Computed values

formula; symmetry; system; theory; remark; result
amorphous In-Ga-Zn oxide (In:Ga:Zn = 1:3:6); -; Ga atom (bonded to 4 O at 1.82 to 1.89 Å), defect-free, quenched sample 1; r2SCAN; "such values missed their lab check; a learned potential made the glass; the sign means little, as η is near 1"; "⁷¹Ga quadrupolar coupling constant C_Q 22.4 MHz; EFG asymmetry parameter η 0.92"
InGaZnO4 with an amorphous structure; -; "O atom (bonded to 1 In, 1 Ga and 2 Zn; to 2 In, 1 Ga and 1 Zn without the defect; 3.69 Å from the defect) at an O vacancy (charge +2; the missing O was bonded to 3 In; nearest metals In at 2.1 Å, In at 2.2 Å, In at 2.2 Å, Zn at 3.0 Å and In at 3.2 Å)"; LAK on r2SCAN geometries; "such values missed their lab check; a learned potential made the glass"; ¹⁷O quadrupole coupling constant (C_Q) -3.98 MHz
B20 CoSi(001) / 7 atomic planes of N-terminated rock-salt TaN(111) / B20 CoSi(001) junction; -; listed from the bottom up, matched at 5:12:5 surface cells, strained by up to 2.7%, each crystal's close-packed rows turned from the last one's by 7° then 7°; PBEsol + Landauer transport; "the same calculation in r2SCAN missed its lab check on sharp joins of pure metals; an idealized interface; a layer is distorted or partly rebuilt; may not be converged; sensitive to the cell, as the crystal has few channels; its magnetic state is unsure; a lower structure may exist"; "AR_↑ 75.7 fΩ m²; spin-down resistance-area product 80.5 fΩ m²"
Mo_4 supported on α-cristobalite SiO2(101) at a surface NH2 coverage of 4.9 nm⁻²; -; lowest form found, unreacted with the surface; HSE06+D3(BJ)//r2SCAN+rVV10; "the same calculation in r2SCAN+rVV10 missed its lab check; the surface is metastable, as it has a lower form"; "cluster binding energy per atom with respect to atoms in vacuum (> 0 if bound) 2.38 eV; E_frag (2 + 2 atoms, fragments adsorbed) 1.79 eV"
amorphous oxide of In and Ga in the atomic ratio 1:2; -; "In atom (with a share of the trapped electrons; neighbours O at 2.08, 2.15, 2.16, 2.23 and 2.30 Å; nearest metal In at 2.72 Å; 5.31 Å from the defect) at interstitial H (charge -1; as a hydroxyl; nearest metals Ga at 2.4 Å, In at 2.5 Å, In at 2.8 Å, Ga at 2.9 Å and Ga at 3.0 Å)"; r2SCAN ΔSCF; "not checked against measurements; a learned potential made the glass; it may ionize in a larger cell; metals trap two of the electrons, and in HSE06 such forms are almost never as stable as charge +1; without the cell's charged background, about 0.2 eV higher per unit of positive charge"; In 3d core-level binding energy shift relative to the In average in the defect-free film -0.91 eV
P in place of one Si atom 0.6 Å below the Si-terminated hexagonal MoSi2(10-11) surface; -; -; RPBE on rescaled rev-vdW-DF2 geometries; the same calculation in rev-vdW-DF2 missed its lab check on pure metals; "substitution energy E_sub with PH3 gas minus 3/2 H2 as the P reservoir and solid Si as the Si reservoir -0.24 eV; segregation energy ΔE_seg referenced to a like site 4.5 Å beneath the surface (negative values favour this site) -0.69 eV"
reaction Ti(N(CH3)2)2* → Ti(CH3NCH2)(N(CH3)2)* + H* on Si-terminated C54-TiSi2(111); -; -; rev-vdW-DF2; this method puts whole depositions too far uphill; ΔE_r (each adsorbed species calculated separately) 0.29 eV
L12 TaIr3; -; r2SCAN structure; r2SCAN with spin–orbit coupling; -; resistivity–mean free path product, constant-λ approximation 14.4 ×10⁻¹⁶ Ω m²
La2O3(0001) (hexagonal, hydroxylated, 10.0 OH/nm²); -; (dimethylamino)trimethylsilane adsorbed, 1.20 nm² cell; ωB97M-V//r2SCAN+rVV10; "not checked against measurements; the slab has a lower form; the surface has many forms, and lower ones may exist"; molecular adsorption energy (negative if bound) -0.79 eV
Rh; Fm-3m; free-standing 1.21 nm thick (110) film, 9 atomic layers, with 9.8 O atoms/nm² adsorbed in an ordered layer on the top face; RPBE on rescaled r2SCAN geometries; not checked against measurements; adsorption energy per O atom relative to ½ O2 (negative = bound, no ZPE) -1.38 eV
a 4-layer stack of WS2 in AbA BcB CaC AbA stacking; -; sites lettered from the bottom, anions in capitals; rev-vdW-DF2 with spin-orbit coupling; not checked against measurements; "valence-band maximum (VBM) at Γ vs. vacuum above the slab -5.453 eV; VBM weight on layer 1 from the bottom 4 %; VBM weight on layer 2 from the bottom 28 %; VBM weight on layer 3 from the bottom 49 %; VBM weight on layer 4 from the bottom 19 %; energy of the conduction band bottom at 0.53 of the Γ-to-K line with the top-side vacuum level set to zero -4.479 eV"
second intermediate in the aqueous cleavage of the Ge-Ge bond of Ge(OGeH3)3-GeH3 (a cluster model of germanium under its native oxide) by OH⁻; -; "3 further explicit waters, etchant at 1 mol/L, associative path; at this point: with the bond broken and a new group on the center"; ωB97M-V/SMD//B3LYP-D4; -; "intrinsic atomic orbital partial charge on the central germanium atom 1.73 e; IAO-derived partial atomic charge on the Ge being displaced -0.38 e"